Simulation summary

formula; space group; system; theory; result
triclinic AsTeS2; P1; -; r²SCAN+rVV10 and r²SCAN; "electron Fröhlich parameter αe 0.432; polaron binding energy for electrons 11 meV; electron-polaron mass m_pol 0.38 m_e; effective LO phonon energy ħω_LO 24 meV"
monoclinic AuTeI; P21/c; valence-band holes; HSE06 with spin–orbit coupling; "900 K Seebeck coefficient when doped to 1e+18 carriers per cubic centimeter 556 μV/K; 900 K Seebeck coefficient when doped to 1e+19 carriers per cubic centimeter 486 μV/K; 900 K Seebeck coefficient when doped to 1e+20 carriers per cubic centimeter 293 μV/K; 900 K Seebeck coefficient when doped to 1e+21 carriers per cubic centimeter 125 μV/K"